crystal & space group & case & method & elastic strain energy [meV atom⁻¹] & σ$_{shear}$ [GPa] \\
\hline
monoclinic Bi$_{2}$Sb$_{2}$Se$_{3}$Te$_{3}$ & Pm, #6 & sheared by +4.5% between the [100] and [010] axes & PET-OMAD-S+D3(BJ) (machine-learned potential) & 4.643 & 1.159 \\